Crystal  Space group  Case  Functional  Result
Al3 Co2 Mn1  P4/mmm, No. 123  -  DFT (r2SCAN)  maximum local magnetic moment 2.80 Bohr magnetons; magnetization 0.00 T; spin polarization ratio at the Fermi energy (absolute value) 0.00 %; FM stabilisation energy against the most favourable competing order -17.9 meV per magnetic atom
Au3 In2 Pr1  P-3m1, No. 164  -  DFT-PBEsol  density ρ 12.39 g/cm³; energy relative to competing phases 28 meV atom⁻¹; DOS at the Fermi level 0.43 per eV per atom
Bi1 Ga1 Mn1 O5  Pbam, No. 55  -  r2SCAN+U  density ρ 7.44 g/cm³; energy relative to competing phases 74 meV atom⁻¹
Cu1 Mo1 Nb1 Te4  Pbcm, No. 57  -  hybrid DFT (HSE06)  magnetization M 0.0 μ_B/atom
In1 Se3 Si1  P-31m, No. 162  -  r2SCAN+rVV10  lattice thermal conductivity along the most conductive direction at room temperature (BTE, r2SCAN) 4.26 W/m-K
As1 Ga1 Ni14  P4/mmm, No. 123  (102) surface  DFT (r2SCAN)  surface energy 2.0 J/m²
Se4 Sn2 Zr1  Pbam, No. 55  -  r2SCAN+rVV10  thermal-conductivity-weighted median phonon mean free path at room temperature from r2SCAN BTE calculations 7.0 nm; isotropic average of the lattice thermal conductivity tensor at room temperature without isotopic disorder (phonon Boltzmann equation, r2SCAN meta-GGA) 1.24 W/m-K; four-phonon (4ph) share of scattering among the phonons responsible for heat transport at room temperature from the Peierls–Boltzmann equation in r2SCAN 14.4 %; lattice thermal conductivity along the most conductive direction at room temperature (BTE, r2SCAN) 2.76 W/m-K
V2Si3O9  P321  -  r2SCAN+U  ΔHf -2.9 eV atom⁻¹
Ag1 Ga1 Hg2 Te4  Pmn2_1, No. 31  -  r2SCAN+rVV10  magnetization M 0.0 μ_B/atom
cubic Laves phase TaCr2  -  -  r2SCAN+rVV10  shear modulus G 86 GPa; E-modulus 234 GPa
In4 Li1 Se5  R-3m, No. 166  -  DFT (r2SCAN)  ΔHf -0.7 eV atom⁻¹
CrB-type NiB  -  -  r2SCAN, with independent particles  extinction coefficient κ of the film at a wavelength of 193 nm 1.76; film refractive index at 193 nm 2.25; thickness for OD 3 at 193 nm 59 nm
HfSiSe  P4/nmm  spin-orbit: if heavy  the Boltzmann equation for a metal (on r2SCAN's electron-phonon coupling, with PBEsol's spin-orbit correction)  phonon-limited electrical resistivity at room temperature (r2SCAN, including any spin-orbit correction) 17.85 μΩ-cm; phonon-limited resistivity at room temperature along the most conductive direction (r2SCAN, with any spin-orbit correction) 12.57 μΩ-cm; ρ_max/ρ_min over directions (r2SCAN, SOC-corrected where applicable) 8.93; electron MFP at room temperature (r²SCAN, incl. SOC correction if any) 21.4 nm; Drude relaxation time at room temperature (r2SCAN, with any spin-orbit correction) 30.5 fs; r2SCAN resistivity of a square wire of width 8 nm at room temperature, including any spin-orbit correction 46.8 μΩ-cm
Bi3 La1 Nb2 O11 Pb1 Te1  P2_1, No. 4  -  r2SCAN, of the electrons alone, at long wavelengths  refractive index (RI) 2.774; birefringence δ 0.386
N4 Nb3  Pm-3m, No. 221  -  DFT (r2SCAN)  polarization contrast in reflectance at 633 nm 0 points
Cu1 Rh3 Y2  R-3m, No. 166  -  MS2  ΔHf -0.6 eV atom⁻¹
Ge1 O4 Si1  Cmmm, No. 65  temperature: 300, grain: 20  DFT (r2SCAN)  lattice thermal conductivity along the most conductive direction at room temperature (BTE, r2SCAN) 70.01 W/m-K; isotropic average of the lattice thermal conductivity tensor at room temperature without isotopic disorder (phonon Boltzmann equation, r2SCAN meta-GGA) 56.54 W/m-K; four-phonon (4ph) share of scattering among the phonons responsible for heat transport at room temperature from the Peierls–Boltzmann equation in r2SCAN 2.0 %; thermal-conductivity-weighted median phonon mean free path at room temperature from r2SCAN BTE calculations 65.8 nm; lattice thermal conductivity along the a axis at room temperature from the Boltzmann transport equation with r2SCAN 42.76 W/m-K; κ_lat,b (300 K, BTE, r2SCAN) 49.19 W/m-K
Be2 Ge5 N8  P2_1/m, No. 11  temperature: 300  hybrid DFT (HSE06)  κL along the highest-κL direction (BTE, HSE06, 300 K) 63.64 W/m-K; direction-averaged LTC in the isotopically pure limit at room temperature (phonon BTE at the HSE06 level) 61.03 W/m-K; proportion of heat-carrying phonon scattering due to 4-phonon interactions at room temperature (Peierls-Boltzmann equation, HSE06 hybrid functional) 1.4 %; HSE06 BTE mean free path Λ50 at 50% thermal conductivity accumulation at room temperature 313.7 nm; κL along a at room temperature (HSE06, BTE) 36.59 W/m-K; HSE06 phonon thermal conductivity in the b direction at room temperature from Boltzmann transport theory 61.97 W/m-K
Ba2 Nb2 O12 Pb1 Ti2 Tl1  P-4m2, No. 115  -  r2SCAN, with independent particles  extinction coefficient κ of the film at a wavelength of 248 nm 1.47; film refractive index at 248 nm 2.80
Bi1 Ru1 Te1  P2_1/c, No. 14  temperature: 600, bands: hse06, carriers: holes, doping: 19  strained cells' levels (r2SCAN, without spin-orbit coupling)  hole deformation potential 1.3 eV
La2NiIrB2  P21  -  DFT-PBEsol  magnetization M 0.0 μ_B/atom
As2 Ca3 O6  P2_1/c, No. 14  temperature: 300  Boltzmann equation in PBEsol  average phonon thermal conductivity at room temperature from Boltzmann transport with the PBEsol functional 1.24 W/m-K; phonon thermal conductivity κph in the direction where it is lowest, from the Boltzmann equation with the PBEsol functional at room temperature 1.12 W/m-K; PBEsol-BTE phonon thermal conductivity anisotropy factor (maximum/minimum) at room temperature 1.27; average phonon linewidth-to-frequency ratio at room temperature from the Boltzmann transport equation with PBEsol 4.53 %; interband tunnelling share of κ_lat at room temperature (Boltzmann equation, PBEsol functional) 41.07 %
Fe1 N2 Rb1  Fd-3m, No. 227  -  DFT (r2SCAN)  ΔHf 0.0 eV atom⁻¹
Cs1 O3 Ta1  P4mm, No. 99  -  DFT (r2SCAN)  ΔHf -2.8 eV atom⁻¹
Fe1 In1 Sc6 Te1  P-6, No. 174  -  DFT-PBEsol  shear modulus G 43 GPa; E-modulus 109 GPa
Mg2 O4 Sn1  Cmmm, No. 65  (110) surface  DFT (r2SCAN)  surface energy 0.8 J/m²
Co1 S5 Zn4  I-4, No. 82  -  DFT (r2SCAN)  average volume per atom 19 Å³ per atom
orthorhombic IrSi  -  -  r2SCAN, harmonic  min ω_opt(Γ) (r2SCAN, < 0 if imaginary) 86 cm-1; highest zone-centre mode frequency from r²SCAN, neglecting LO–TO splitting 435 cm-1; r2SCAN minimum phonon frequency ω_min over cell-doubling modes (< 0 if imaginary) 43 cm-1; largest imaginary phonon frequency (r2SCAN, given as negative, 0 if none) 0 cm-1; maximum phonon energy ħω_max (r²SCAN) 454 cm-1; mean vibrational frequency from the r²SCAN functional 237 cm-1
Al2 Mn3 Si4  C2, No. 5  -  DFT (r2SCAN)  bulk modulus K 142 GPa
F6 Fe1 Ni2  P2_1/c, No. 14  -  r2SCAN+U  average volume per atom 11 Å³ per atom
K5 O1  Cmcm, No. 63  -  DFT (r2SCAN)  ΔHf -0.6 eV atom⁻¹
Cu1 Lu1 Te4 Zn2  R3m, No. 160  -  hybrid DFT (HSE06)  HSE06 conduction-band complexity factor 4.6; effective mass m* of electrons along the axis of smallest mass from the HSE06 hybrid functional 0.26 mₑ; HSE06 conduction-band effective mass in the heavy-mass direction 0.38 mₑ; smallest HSE06 direct gap between the first and second conduction bands near the band edge 0.76 eV; assured electron Fermi-surface complexity factor Nv*K* at the HSE06 level 4.6; assured m*_DOS,e (HSE06) 0.81 mₑ